Computed values

We ran ωB97X-D3(BJ) on the SiH₃N(CH₃)₂ + PH₃ → CH₃N(CH₃)SiH₂PH₂ + H₂ protolysis transition state in the gas phase (singlet path) and found that its d(H–H) of the forming bond is 1.05 Å and its Mayer bond order for the newly forming hydrogen–hydrogen bond is 0.37. When the transition state of the gas-phase reaction MoH2Cp2 + SiH(OSiH3)3 → MoH(Si(OSiH3)3)Cp2 + H2 (singlet path; second reactant: a molecular model of a hydride; surface modeled: silica) is calculated with ωB97X-D3(BJ), the d(H–H) of the forming bond is 0.77 Å and the Mayer bond order for the newly forming hydrogen–hydrogen bond is 0.86.